Computed values

We ran DFT (r2SCAN) on Sn$_5$Au$_2$Eu$_2$ (No. 11) and found that its mean Bader basin volume (Eu) is 20.8 Å³, its mean Bader basin volume (Au) is 26.8 Å³ and its mean Bader basin volume (Sn) is 26.7 Å³.

When NaFeF6 (P42nm) is calculated with r2SCAN+U, the mean Bader basin volume (Na) is 8.5 Å³, the mean Bader basin volume (Fe) is 5.6 Å³ and the mean Bader basin volume (F) is 16.3 Å³.

When Zn$_5$IrMg$_6$ (No. 10) is calculated with DFT (r2SCAN), the mean Bader basin volume (Mg) is 6.1 Å³, the mean Bader basin volume (Ir) is 35.8 Å³ and the mean Bader basin volume (Zn) is 25.5 Å³.

When Ca$_3$SrSi$_2$ (No. 26) is calculated with DFT (r2SCAN), the mean Bader basin volume (Sr) is 22.3 Å³, the mean Bader basin volume (Ca) is 16.5 Å³ and the mean Bader basin volume (Si) is 51.1 Å³.

We ran DFT (r2SCAN) on Co$_3$NbB$_2$ (No. 191) and found that its mean Bader basin volume (Nb) is 12.9 Å³, its mean Bader basin volume (Co) is 10.2 Å³ and its mean Bader basin volume (B) is 7.4 Å³.

When C$_8$H$_5$F$_2$N$_3$S (No. 14) is calculated with r2SCAN+rVV10, the mean Bader basin volume (C) is 9.5 Å³, the mean Bader basin volume (H) is 4.8 Å³, the mean Bader basin volume (N) is 14.5 Å³, the mean Bader basin volume (S) is 24.5 Å³ and the mean Bader basin volume (F) is 14.6 Å³.

We ran r2SCAN+rVV10 on GdNaCs$_2$At$_6$ (No. 225) and found that its mean Bader basin volume (Cs) is 46.1 Å³, its mean Bader basin volume (Na) is 9.5 Å³, its mean Bader basin volume (Gd) is 18.6 Å³ and its mean Bader basin volume (At) is 60.3 Å³.

We ran DFT (r2SCAN) on BaRh2Ga2 (Fddd) and found that its mean Bader basin volume (Ba) is 26.1 Å³, its mean Bader basin volume (Rh) is 22.9 Å³ and its mean Bader basin volume (Ga) is 17.9 Å³.